Calculated properties

Y4CNO2 (I4/mmm); GGA-PBEsol; bulk modulus B: 159 GPa
NbPt2S2Se4 (P3m1); mBEEF; DOS within ~0.2 eV of E$_{F}$: 0.325 states/eV per atom
ordered CdS$_{0.8}$Se$_{0.2}$ (R3m, no. 160), at p = 2 GPa; HSE; cell parameter a: 4.151 Å; lattice parameter c: 50.91 Å; density: 5.045 g/cm^3; average nearest-neighbor distance ⟨d$_{NN}$⟩: 2.531 Å; minimum first-shell distance around S: 2.516 Å; longest S–X distance (X = first-shell neighbor): 2.531 Å
InAl5As4Bi2 (P3m1); r²SCAN; DOS within ~0.4 eV of E$_{F}$: 0.134 states/eV per atom
ordered In$_{0.75}$Ga$_{0.25}$Se$_{0.5}$S$_{0.5}$ (Cm, no. 8); rVV10; volume per atom: 26 Å³/atom
SiSn (P-6m2), at 3 GPa; LDA (VWN) (remark: doubtful: the gap is so narrow that the bands may be crossed or inverted); calculated band gap E$_{g}$: 0.1 eV
AuAg$_{3}$In$_{2}$ (Amm2, no. 38); GGA-PBEsol; room-temperature resistivity: 7 μΩ cm
NaSnH (P2$_{1}$/m, no. 11); PET-MAD-S 1.6 (machine-learned potential); bulk modulus B: 21 GPa
Cs4BeAs2 (R-3m); r2SCAN0; calculated direct band gap: 2.568 eV
AgInGeSe$_{4}$ (I$\bar{4}$, no. 82); MACE-MPA-0 (machine-learned potential) (remark: without LO-TO splitting); highest-frequency Γ mode without LO–TO splitting: 233 cm-1
TiPt$_{5}$P (P4/mmm, no. 123); PET-OMat-S (machine-learned potential) (remark: without LO-TO splitting); highest-frequency Γ mode without LO–TO splitting: 325 cm-1
ZrAuIn (P6$_{3}$mc, no. 186); rSCAN (remark: doubtful: it includes the strain energy of another functional's geometry); heat of formation: -0.5 eV atom⁻¹
LuCo$_{4}$Ga (F$\bar{4}$3m, no. 216); r²SCAN (remark: without LO-TO splitting); highest-frequency Γ mode without LO–TO splitting: 317 cm-1
Ca3Ga2O6 (I4/mmm), at 6 GPa; GGA-PBEsol; volume per atom: 12 Å³/atom
MgSnO$_{3}$ (P2$_{1}$/m, no. 11), under uniaxial strain of -2.4% in the [010] direction, other dimensions fixed; PET-OMat-S (machine-learned potential) (remark: without LO-TO splitting); highest-frequency Γ mode without LO–TO splitting: 696 cm-1
delafossite PdCoO2 (R-3m); LAK; DOS within ~0.2 eV of E$_{F}$: 0.124 states/eV per atom